Computed values

With PBE0@PBE, we obtain for the (11-20) surface plane of KInS<sub>2</sub> (R-3m, No. 166) (slab thickness = 5.9 Å) a calculated electronic band gap of 3.44 eV.
Calculations on the (010) surface plane of Sb<sub>2</sub>STe<sub>2</sub> (C2/m, No. 12) (slab thickness = 6.2 Å) with DFT-PBE (remark: doubtful: the cells may differ in a second way, such as a distortion that only some of them made, so their differences needn't come from the stated change) yield a calculated electronic band gap of 0.28 eV.
Experiment gives LiTaO3 (R3c) a band gap of 4.7 eV. Calculations on ferroelectric LiTaO<sub>3</sub> (R3c, No. 161) with BLYP yield a calculated electronic band gap of 3.83 eV.
Calculations on Ba<sub>4</sub>ZrO<sub>6</sub> (R-3c, No. 167) with HSE06@PBE (remark: doubtful: the step to a band edge, which was taken from another method's bands, may not hold here) yield a calculated electronic band gap of 4.70 eV.
With DFT-PBEsol, we obtain for BeTiB (P-6m2, No. 187) a calculated electronic band gap of 0.00 eV.
With PBE0, we obtain for In2SbP (P-4m2) (remark: doubtful: the result may owe much to the strain of another method's geometry) a calculated electronic band gap of 0.00 eV.
With DFT-PBE, we obtain for AlInO3 (R3c) a calculated electronic band gap of 2.28 eV.
Calculations on Al<sub>4</sub>As<sub>3</sub>P (P-43m, No. 215) with GW (G0W0@PBEsol) yield a calculated electronic band gap of 1.87 eV.